Computed values

crystal	symmetry	method	field gradient Vzz (W) [×10²¹ V/m²]	field gradient's asymmetry (W)	field gradient Vzz (Ni) [×10²¹ V/m²]	field gradient's asymmetry (Ni)	quadrupole coupling size (Ni) [MHz]	highest NQR line (Ni) [MHz]
monoclinic WNiRh6	C2/m	r2SCAN meta-GGA	2.57	0.16	2.29	0.49	8.97	4.66